First-principles data

Task: estimate the HSE06 on r²SCAN geometries result for an O atom (bonded to 1 Ga and 2 Zn; 3.41 Å from the defect) at interstitial H (charge +1; as a hydroxyl; nearest metals Zn at 2.4 Å, Zn at 2.4 Å, Zn at 2.7 Å, In at 2.8 Å and Ga at 2.9 Å) in InGaZnO4 in a low-density amorphous state at 5.24 g/cm³ (remark: such values missed their lab check; a learned potential made the glass; includes a lasting rearrangement of the glass; the sign means little, as η is near 1).
Answer: quadrupole coupling C_Q of ¹⁷O -4.22 MHz

Q: What does HSE06 give for an interstitial Mg atom in 3R-MoS2 in R3m, no. 160 (remark: a lower state may be missing; a less sure level; may be too deep; a charge may not be stable; this method missed its lab check)?
A: The transition level below conduction band (+1/0) is 0.12 eV.

Q: What does r2SCAN give for a C antisite on the Si site adjacent to an O dopant on a C site in β-SiC (3C polytype, charge +2, C3v symmetry, atom: the defect's C, with 3 C as neighbours)?
A: The on-site force constant (stiffest axis, with all other atoms held) is 30.9 eV/Å², the on-site force constant (middle axis, with all other atoms held) is 30.8 eV/Å² and the on-site force constant (softest axis, with all other atoms held) is 21.8 eV/Å².

Task: estimate the HSE06 result for a F dopant on an O site adjacent to a Hf dopant on an Al site in alpha-Al2O3 (charge +1, spin 1/2, about C1 symmetry, nucleus: F with 2 Al at 1.77 to 1.96 Å and 1 Hf at 2.10 Å, part of the defect, 2.1 Å from the atom with the most spin).
Answer: net spin on the atom (in its Voronoi cell) 0.100 electrons, net s spin on the atom (in its PAW sphere) 0.003 electrons and net p spin on the atom (in its PAW sphere) 0.027 electrons

Q: What does transition-state theory on HSE06-D3(BJ)//r²SCAN+rVV10 give for the reaction O-SnBr3* + H2O → O-SnBr2(OH)* + HBr (co-reactant's ligand exchange; following O-H* + SnBr4 → O-SnBr3* + HBr; the grafted Sn is bonded to one O and one OH of the surface) on hydroxylated rutile SnO2(110), with 4.7 terminal OH and 4.7 bridging OH per nm² (1.29 nm² cell) (remark: r2SCAN+rVV10 missed its lab check on barriers; sensitive to the slab's thickness; the products lie above the transition state)?
A: The log10 of the rate of crossing the barrier in s⁻¹ (from the gas at 1 Torr, per free site, 100 °C) is -2.5, the log10 of the rate of crossing the barrier in s⁻¹ (from the gas at 1 Torr, per free site, 200 °C) is -1.6, the log10 of the rate of crossing the barrier in s⁻¹ (from the gas at 1 Torr, per free site, 300 °C) is -1.1, the log10 of the rate of crossing the barrier in s⁻¹ (from the gas at 1 Torr, per free site, 400 °C) is -0.6, the log10 of the rate constant of crossing the barrier in s⁻¹ (from the adsorbed state, 100 °C) is 0.1 and the log10 of the rate constant of crossing the barrier in s⁻¹ (from the adsorbed state, 200 °C) is 2.7.

Task: estimate the rev-vdW-DF2 result for solid Mg2(C9H20NSi)4 (C9H20NSi has SMILES C[Si](C)(C)[N-]C1CCCCC1) (P-1 phase, molecular solid, 1 formula unit in each primitive cell).
Answer: mean Mg-N bond length 2.075 Å, mean bridged Mg-Mg distance 2.938 Å, shortest intermolecular H-H contact 2.18 Å, shortest intermolecular C-H contact 2.80 Å and shortest intermolecular C-C contact 3.61 Å

Task: estimate the HSE06 on r²SCAN geometries result for a Ga atom (bonded to 4 O; 2.42 Å from the defect) at an O vacancy with one H 2.7 Å away (charge -1; as H on metal; the missing O was bonded to 2 In and 2 Zn; the metals nearest to the vacant site are In at 1.7 Å, Zn at 1.9 Å, In at 2.0 Å, Zn at 2.7 Å and Ga at 3.6 Å) in amorphous In-Ga-Zn oxide (In:Ga:Zn = 5:1:6) (remark: such values missed their lab check; a learned potential made the glass; it may ionize in a larger cell; metals trap two of the electrons, and in HSE06 such forms are almost never as stable as charge +1).
Answer: quadrupole coupling C_Q of ⁷¹Ga -13.4 MHz

Task: estimate the r²SCAN ΔSCF on r²SCAN+rVV10 geometries result for an S atom (in C6H17HfN2S; bonded to H and Hf; accepting an H bond from O) of the adsorbed product of the step O-Hf(NEtMe)3* + H2S → O-Hf(NEtMe)2(SH)* + HNEtMe (earlier: Hf(NEtMe)4 binds at O-H and loses NEtMe as HNEtMe) on silanol-terminated SiO2 (α-cristobalite, (101) face) with 4.9 single ≡Si–OH sites per nm² (θ = 0.61 nm⁻²) (remark: its lab check passed, but had no case like this; the product may have lower forms).
Answer: core-level S 2p3/2 binding energy (from the vacuum level of the adsorbate-free surface, calibrated to one measured line) 167.50 eV

Q: What does r²SCAN+rVV10 give for one Cd atom on free-standing pristine monolayer 1T-SnS2 (remark: not checked against measurements; a lower state that displaces an atom of the sheet isn't counted)?
A: The barrier to pass through the sheet from its deepest site is 2.30 eV.

Q: What does r²SCAN+rVV10 give for the band of the free N-H stretch of hydrogen-bonded NH2 bonded to Si (one mode per cell) at the reacting site after the step N-HfCl2(NH2)* + NH3 → N-HfCl(NH2)2* + HCl (earlier: HfCl4 binds at N-H and loses Cl as HCl, then NH3 replaces the grafted group's Cl with NH2, releasing HCl) on β-Si3N4(0001) functionalized with NH2 at 6.0/nm² and NH at 6.0/nm² (1.5 nm² supercell) (remark: the product may have lower forms)?
A: The mean length of the stretching bonds is 1.012 Å and the Cartesian force constant between the bond's two atoms (along the bond) is 41.6 eV/Å².

Q: What does ωB97M-V/SMD//B3LYP-D4 give for the aqueous cleavage of the In-P bond of In(OH)2(H2O)-PH2 (a cluster model of InP) by acid hydrolysis with H3O⁺ (no further explicit waters, etchant at 1 mol/L, hydrolysis) (remark: this method missed its lab check; the metal has fewer neighbors than in many solids, so may react far more easily than its film; the metal may hold too few waters; with so few waters the barrier may be far off; ωB97M-V's barriers on metals are below measured ones)?
A: The Gibbs energy barrier at 25 °C (largest rise from the reactants or any minimum reached first) is 117.0 kJ/mol and the log10 of the Eyring rate per bond in s⁻¹ (25 °C, 1 mol/L of etchant) is -7.7.

Q: What does r2SCAN give for Be on Zr's site in ZrSiO4 in I41/amd?
A: The unpaired electrons (charge +2) is 0.0, the unpaired electrons (charge -1) is 1 and the unpaired electrons (charge -2) is 0.0.

Q: What does RPBE give for Ag replacing Cu at the Σ5 [001](310) symmetrical tilt boundary of fcc Cu (one Ag atom per 0.20 nm² of GB area, tension normal to the GB at 0 K, lateral lattice parameters fixed, 40-site bicrystal, minimum width 3.6 Å, GB spacing 12 Å) (remark: not checked against measurements; too small to tell from the scatter between runs)?
A: The change in the ideal tensile strength from the clean boundary's is -1.1 %.

Task: estimate the RPBE on r²SCAN geometries result for substitutional beryllium on an zirconium site in a-Ru50Zr50 (site average) (remark: not checked against measurements; a learned potential made the glass; only 1 site gave a value).
Answer: substitution energy (against bulk Be and bulk Zr) 1.68 eV

Q: What does transition-state theory with Eckart tunneling on ωB97M-V//ωB97X-D3(BJ) give for the gas-phase ligand exchange Si(CH3)3(OCH3) + Al(CH3)3 → Si(CH3)4 + Al(CH3O)(CH3)2 (remark: not checked against measurements)?
A: The log10 of the rate constant in cm³ molecule⁻¹ s⁻¹ (100 °C, high-pressure limit) is -23.7, the log10 of the rate constant in cm³ molecule⁻¹ s⁻¹ (200 °C, high-pressure limit) is -22.1, the log10 of the rate constant in cm³ molecule⁻¹ s⁻¹ (300 °C, high-pressure limit) is -21.1 and the log10 of the rate constant in cm³ molecule⁻¹ s⁻¹ (400 °C, high-pressure limit) is -20.3.

Q: What does transition-state theory with Eckart tunneling on r²SCAN-D4//ωB97X-D3(BJ) give for the gas-phase oxidative addition of H2O to Mo(C6H6)(CO)2 to form MoH(C6H6)(OH)(CO)2 (remark: the same calculation in ωB97M-V missed its lab check on rates; may be far slower at low pressure)?
A: The log10 of the rate constant in cm³ molecule⁻¹ s⁻¹ (100 °C, high-pressure limit) is -14.3, the log10 of the rate constant in cm³ molecule⁻¹ s⁻¹ (200 °C, high-pressure limit) is -14.1, the log10 of the rate constant in cm³ molecule⁻¹ s⁻¹ (300 °C, high-pressure limit) is -13.9 and the log10 of the rate constant in cm³ molecule⁻¹ s⁻¹ (400 °C, high-pressure limit) is -13.7.